HISS predicts that cubic NiIn2 (Fm-3m) has a volume per atom of 19.2 Å^3/atom.

GW (G₀W₀@HSE06) gives hexagonal RbBaAs (P63/mmc) a calculated min. direct gap of 1.612 eV.

DFT-PBEsol predicts that Hf2RuRh (Fm-3m) (on the lattice of Ti2RuRh) has a density of states within about 0.2 eV of the Fermi energy of 0.610 states/eV per atom, a mean carrier speed at the Fermi energy of 4.816 10⁵ m/s, a directionally averaged bare plasma frequency of 6.060 eV and a ρ0λ averaged over transport directions of 7.878 10⁻¹⁶ Ω m².

DFT-r2SCAN gives monoclinic CsRbLi4Cl6 (C2/m) a volume per atom of 23.8 Å^3/atom.